First-principles data

tetragonal Ni2MgH3 in I4/mmm by r2SCAN meta-GGA => total magnetic moment per atom 0.0 μB per atom
monoclinic CuNd3O6 in P2/m by r2SCAN meta-GGA (remark: 4f moments left out) => total magnetic moment per atom 0.0 μB per atom
tetragonal Al3FeSb4 in P-4m2 by r2SCAN meta-GGA => total magnetic moment per atom 0.0 μB per atom
monoclinic lithium metagermanate in C2/c by DFT (PBEsol) => total magnetic moment per atom 0.0 μB per atom
CdSiP2 in Pca21 by r2SCAN+rVV10 => total magnetic moment per atom 0.0 μB per atom
B2 MnV by r2SCAN meta-GGA => total magnetic moment per atom 0.1 μB per atom
trigonal PbK2S2 in P31m by HSEsol => total magnetic moment per atom 0.0 μB per atom
tetragonal ordered BiHf12.5Zr6.5Ge6O52 in I-4 by r2SCAN meta-GGA => total magnetic moment per atom 0.0 μB per atom
monoclinic NiCoMn2Ge2 in P21/m by r2SCAN meta-GGA => total magnetic moment per atom 1.4 μB per atom
monoclinic WCrO4 in P21/c by r2SCAN+U => total magnetic moment per atom 0.7 μB per atom
In(CN2)F in Cmmm by r2SCAN meta-GGA => total magnetic moment per atom 0.0 μB per atom
Cu2CdSiTe4 in Pmn21 by r2SCAN meta-GGA => total magnetic moment per atom 0.0 μB per atom
ReAg6Al2 in I4/mmm by DFT (PBEsol) => total magnetic moment per atom 0.0 μB per atom
LaNiSi2 in Cmcm by revTPSS => total magnetic moment per atom 0.0 μB per atom
trigonal Zr6Y2SrN9 in P-31m by r2SCAN meta-GGA => total magnetic moment per atom 0.0 μB per atom
triclinic Al3TlRbCs3S8 in P-1 by r2SCAN meta-GGA => total magnetic moment per atom 0.0 μB per atom
tetragonal ordered Hf0.75Ti0.25SiO4 in P-4m2 by r2SCAN meta-GGA => total magnetic moment per atom 0.0 μB per atom
rhombohedral Sc6B8NF in R3m by r2SCAN meta-GGA (remark: the magnetic order is undecided) => total magnetic moment per atom 0.0 μB per atom
orthorhombic ordered Mg0.5Zn0.5I2 in Pnma by r2SCAN+rVV10 => total magnetic moment per atom 0.0 μB per atom
LaAsO4 in I41/a by HSE06 hybrid DFT => total magnetic moment per atom 0.0 μB per atom
W7SbO24 in P-1 by r2SCAN+U => total magnetic moment per atom 0.0 μB per atom
cubic InRh2Mg in Fm-3m by r2SCAN meta-GGA => total magnetic moment per atom 0.0 μB per atom
Pt4ZnGa4Si3 in P-43m by r2SCAN meta-GGA => total magnetic moment per atom 0.0 μB per atom
ZrIrP in Pnma by r2SCAN meta-GGA => total magnetic moment per atom 0.0 μB per atom